Compound, Case, Theory, Remark, ΔEf (q = 0) at a hydrostatic volume change ΔV/V0 = -1.5% [meV], ΔEf (q = 0) at a hydrostatic volume change ΔV/V0 = +1.5% [meV], "Strain-induced shift in formation energy under -2% in-plane biaxial strain on (001), charge state q = 0 [meV]", "Strain-induced shift in formation energy under +2% in-plane biaxial strain on (001), charge state q = 0 [meV]", "Formation energy change ΔE_form of the defect in charge state 0 (uniaxial stress ∥ [100], -1% strain) [meV]", "Formation energy change ΔE_form of the defect in charge state 0 (uniaxial stress ∥ [100], +1% strain) [meV]"
theta-aluminium oxide, "N_O defect, most stable geometry for each charge state", HSE06 hybrid DFT, the supercell may bias an open shell's anisotropy; not checked against measurements, 50, -49, 155, -175, 27, -28